First-principles data

[transition-state theory on ωB97M-V//r2SCAN+rVV10] aminated m-HfO2(001) slab carrying bridge-bonded NH2 (3.8 nm⁻²) and bridge-bonded OH (3.8 nm⁻²), reaction Mo(CO)6 → MoC6O6* (in which its C bonds to the surface's O), 1.06 nm² slab cell, gas phase at 10 Pa (remark: r2SCAN+rVV10 missed its lab check on sticking probabilities; the slab has a lower form; with estimated vibrations): log10 of the first-order rate constant for reaction of the adsorbed species, in s⁻¹, at 250 °C = 4.7
[transition-state theory on rev-vdW-DF2//r2SCAN+rVV10] bare Cu(111), reaction AlH3(NMe3) → AlH2(NMe3)* + H* (AlH3(NMe3) = trihydrido(trimethylamine)aluminium) at a full inhibitor layer of butanethiol (bound by BuSH → C4H9S* + ½ H2; 6.1 per nm²), 1.48 nm² cell, gas at 10 Pa (remark: not checked against measurements; a surface atom is drawn up, over an unknown barrier; from a constrained structure, not a true saddle; with estimated vibrations): log10 of the first-order rate constant for reaction of the adsorbed species, in s⁻¹, at 250 °C = -19.4
[transition-state theory on rev-vdW-DF2//r2SCAN+rVV10] pristine (100) surface of TiN, reaction Cu(dmap)2 → C10H23CuN2O2* + H* (by C-H scission, with the H going to the surface's N; Cu(dmap)2 = bis(1-dimethylamino-2-propoxo)copper), 1.78 nm² slab cell, gas phase at 10 Pa (remark: this method missed its lab check on sticking probabilities; the adsorbed molecule has a nearly broken bond; with estimated vibrations): log10 of the first-order rate constant for reaction of the adsorbed species, in s⁻¹, at 250 °C = 0.1
[transition-state theory on rev-vdW-DF2//r2SCAN+rVV10] amorphous Si3N4 film surface with NH2 and NH site densities of 4.3 and 4.3 nm⁻², respectively, reaction N-H* + Ru(EtCp)(NC4H4) → N-Ru(NC4H4)* + EtCpH (Ru(EtCp)(NC4H4) = (ethylcyclopentadienyl)(pyrrolyl)ruthenium), 1.16 nm² slab cell, gas phase at 10 Pa (remark: this method missed its lab check on sticking probabilities; its edge-sharing tetrahedra may be unusually reactive; one patch of a glass that a learned potential made; the slab has a lower form): log10 of the first-order rate constant for reaction of the adsorbed species, in s⁻¹, at 250 °C = -4.1
[transition-state theory on rev-vdW-DF2//r2SCAN+rVV10] W(110) (clean surface), reaction [C4H9S]* + ZrCp(NMe2)3 → NMe2* + [C4H9S]Zr(C5H5)(NMe2)2 (ZrCp(NMe2)3 = (cyclopentadienyl)tris(dimethylamido)zirconium) at a full inhibitor layer of butanethiol (bound by BuSH → C4H9S* + ½ H2; 6.1 per nm²), 1.48 nm² slab cell, gas phase at 10 Pa (remark: not checked against measurements; an inhibitor lifts off the surface, over an unknown barrier; from a constrained structure, not a true saddle; with estimated vibrations): log10 of the first-order rate constant for reaction of the adsorbed species, in s⁻¹, at 250 °C = -77.2
[transition-state theory on HSE06-D3(BJ)//r2SCAN+rVV10] hydroxylated SiO2(101) in the α-cristobalite phase with 4.9 single (Q³) silanol sites per nm², reaction Mo(PhEt)2 → Mo(PhEt)* + PhEt (Mo(PhEt)2 = bis(ethylbenzene)molybdenum), 1.63 nm² slab cell, gas phase at 10 Pa (remark: r2SCAN+rVV10 missed its lab check on sticking probabilities; a lower path may exist; the products lie above the transition state): log10 of the first-order rate constant for reaction of the adsorbed species, in s⁻¹, at 250 °C = -12.7
[transition-state theory on optB88-vdW//r2SCAN+rVV10] Ru(0001) (clean surface), reaction [C4H9Si]H* + Hf(NMe2)4 → [C4H9Si]Hf(NMe2)3* + HNMe2 (Hf(NMe2)4 = tetrakis(dimethylamido)hafnium) at a full inhibitor layer of butylsilane (bound by SiH3(nBu) → SiC4H10* + H2; 6.3 per nm²), 1.57 nm² slab cell, gas phase at 10 Pa (remark: not checked against measurements; from a constrained structure, not a true saddle; the reference layer relaxed to a lower form; with estimated vibrations): log10 of the first-order rate constant for reaction of the adsorbed species, in s⁻¹, at 250 °C = -100.6
[transition-state theory on optB88-vdW//r2SCAN+rVV10] dimerized Si(100)-(2×1) slab bearing one NH2 per dimer along one side of the row and one H per dimer along the other, reaction Si-H* + Ru(tmm)(CO)3 → Si-Ru(CO)3(tmm·H)* (Ru(tmm)(CO)3 = tricarbonyl(trimethylenemethane)ruthenium), 1.18 nm² slab cell, gas phase at 10 Pa (remark: r2SCAN+rVV10 missed its lab check on sticking probabilities; from a constrained structure, not a true saddle; with estimated vibrations): log10 of the first-order rate constant for reaction of the adsorbed species, in s⁻¹, at 250 °C = -4.3